Computed values

| Formula | Symmetry | Functional | Result |
|---|---|---|---|
| yttrium tungsten ruthenium boride (Y₂WRu₅B₂) | P4/mbm, No. 127 | r2SCAN meta-GGA | L* 79; CIELAB a* -1; b* coordinate in CIELAB colour space -1; CIELAB chroma C* 2 |
| BaGa2UBr8 | P2/m | HSE06 hybrid DFT | calculated band gap E_g 2.3 eV |
| Sc₂Ti₂Ge₂N | I4/mmm, No. 139 | r2SCAN meta-GGA | elastic tensor component C11 235 GPa; elastic tensor component C12 88.7 GPa; elastic tensor component C13 58.4 GPa; elastic tensor component C33 240 GPa; elastic tensor component C44 54.6 GPa; elastic tensor component C66 70.5 GPa |
| MoIn4 | Im-3m | r2SCAN meta-GGA | absorption cross section per unit volume of a small sphere in water from 400 to 700 nm 9.5 μm²/μm³; absorption cross section per unit volume of a small sphere in water from 700 to 1350 nm 3.0 μm²/μm³ |
| mercury neptunium tin chloride (HgNpSnCl₆) | P312, No. 149 | r²SCAN+rVV10 | m_h* (ab plane) 2.2 m0; effective mass of holes in the c direction 1.9 m0 |
| intermetallic Mn₂CoAl₃ | P4/mmm, No. 123 | r2SCAN meta-GGA | 3d orbital population per Mn atom (occupied states) 5.8; occupied Mn 3d band center relative to the Fermi level -2.34 eV; 3d orbital population per Co atom (occupied states) 8.1; occupied Co 3d band center relative to the Fermi level -1.90 eV; 3p orbital population per Al atom (occupied states) 2.4; occupied Al 3p band center relative to the Fermi level -3.94 eV |
| Zr5Ti | Amm2 | r2SCAN meta-GGA | unscreened Drude plasma energy 3.48 eV; minimum principal-axis bare plasma energy ħω_p,min 2.92 eV; lowest plasmon energy 9.49 eV; −Re(ε)/Im(ε) at a wavelength of 633 nm 0.15; solar-weighted absorptance of an optically thick sample 37 %; luminous transmittance T_lum for a 10 nm thin film 16 % |
| C15H13N3O4 | P21 | HSE06 hybrid DFT | calculated band gap E_g 2.5 eV |
| NiTiAsO₆ | P-31c, No. 163 | r²SCAN+U | nickel electric field gradient (V_zz) 3.67 ×10²¹ V/m²; asymmetry parameter η of the Ni EFG tensor 0.39; Ni quadrupolar coupling magnitude 14.4 MHz; highest nuclear quadrupole resonance frequency of nickel 7.37 MHz; titanium electric field gradient (V_zz) 4.39 ×10²¹ V/m²; asymmetry parameter η of the Ti EFG tensor 0.75 |
| intermetallic Mg₆Ni | P-1, No. 2 | r2SCAN meta-GGA | elastic tensor component C24 15.8 GPa; elastic tensor component C25 6.8 GPa; elastic tensor component C26 -14.9 GPa; elastic tensor component C34 -15.2 GPa; elastic tensor component C35 -15.9 GPa; elastic tensor component C36 -5.0 GPa |
| GaGeCl | Cmcm, No. 63 | r²SCAN+rVV10 | a-axis electron effective mass 0.078 m0; m_e* along c 0.32 m0; electron mass parallel to the b-axis 1.4 m0 |
| intermetallic V₃MoAl | P-1, No. 2 | r2SCAN meta-GGA | ω_p 2.21 eV; rms Fermi velocity ⟨v_F²⟩^(1/2) 1.84 ×10⁵ m/s; ρ_0λ product 20.2 ×10⁻¹⁶ Ω m²; ħω_p,min 1.97 eV; ħω_p (max) 2.39 eV; ρλ product along the best axis 17.2 ×10⁻¹⁶ Ω m² |